DFT results

Within WC, YVO4 [Cmcm, orthorhombic] (remark: doubtful: it includes the strain energy of another functional's geometry) is found to have a structural energy difference relative to the I41/amd form of 94.26 meV/atom.